First-principles data

PET-OMAD-S (machine-learned potential) predicts that Cu6TiIn (space group No. 11) ((2+2) SL) has a Hill shear modulus of 51.17 GPa, an E_Hill of 136.2 GPa, a Poisson's ratio (Voigt–Reuss–Hill average) of 0.331, a polycrystalline longitudinal sound velocity of 4.823 km s⁻¹, a transverse sound velocity vt of the polycrystalline aggregate of 2.427 km s⁻¹ and a Debye temperature from elastic constants of 344.6 K.